Computed values

Crystal	Space group	Case	Functional	Remark	Result
monoclinic Ga<sub>2</sub>Ag<sub>2</sub>TeSe<sub>3</sub>	C2	(110) surface, top layer Se, then Ga, from the bulk band edges	HSE	-	EA 4.63 eV
LiCl·H2O	Cmcm	interstitial Li, in the growth that favours it most	r2SCAN with HSE06 band edges	further charges may be stable	E<sub>form</sub> (E<sub>F</sub> at midgap) 1.14 eV
stibioclaudetite (SbAsO3)	P21/c	Sn on Sb's site	r2SCAN+rVV10 with HSE06 band edges	-	(0/1+) level relative to the valence band maximum 1.12 eV; (0/1+) level's depth below the conduction band minimum 3.38 eV; (1-/0) level relative to the valence band maximum 1.65 eV; (1-/0) level's depth below the conduction band minimum 2.85 eV
half-Heusler IrMnSb	-	(110) surface, top layer IrMnSb, then IrMnSb	r²SCAN	-	surface relaxation Δz of the outer Mn atoms (relative to the slab center, outward positive) -0.07 angstrom; surface relaxation Δz of the outer Ir atoms (relative to the slab center, outward positive) -0.15 angstrom; surface relaxation Δz of the outer Sb atoms (relative to the slab center, outward positive) 0.09 angstrom